Calculated properties

Calculations on trigonal ordered WS0.5Se1.5 in P-3m1, trigonal with LDA (remark: doubtful: it includes the strain energy of another functional's geometry) yield an energy relative to the P3m1 order of 1.140 meV/atom. Calculations on In2Ga2AlN5 in C222 with PET-OMAD-S (machine-learned potential) yield a formation energy of -0.50 eV per atom.